crystal & case & theory & result \\
\hline
oxidative addition reaction MoBr4 + H2O → MoH(OH)Br4 in the gas phase & - & ωB97X-D3(BJ) & S(TS) − S(separated reactants) at 298 K and 1 bar on the singlet spin surface -148.7 J/(mol K); ZPVE term in the enthalpy barrier for the singlet channel with respect to infinitely separated reactants 0.1 kJ/mol \\
protolytic ligand substitution of NbCl5(g) with CH3C(O)OH(g) that produces Nb(CH3C(O)O)Cl4(g) and releases HCl(g) & - & ωB97X-D3(BJ) & S(TS) − S(separated reactants) at 298 K and 1 bar on the singlet spin surface -153.4 J/(mol K); ZPVE term in the enthalpy barrier for the singlet channel with respect to infinitely separated reactants -8.4 kJ/mol \\
the gas-phase abstraction Rh(EtCp)(cod) + OH → Rh(cyclo[CH2CH2CHCHCH2CHCHCH])(EtCp) + H2O & cod: 1,5-cyclooctadiene & ωB97X-D3(BJ) & entropy change from separated reactants to the transition state on the doublet potential energy surface at 298 K and 1 bar -145.7 J/(mol K); zero-point energy correction to the activation enthalpy from separated reactants (doublet pathway) -4.2 kJ/mol \\
HfFI3 + HI → HfI4 + HF (gas-phase protonolysis) & - & ωB97X-D3(BJ) & S(TS) − S(separated reactants) at 298 K and 1 bar on the singlet spin surface -148.9 J/(mol K); ZPVE term in the enthalpy barrier for the singlet channel with respect to infinitely separated reactants -1.0 kJ/mol \\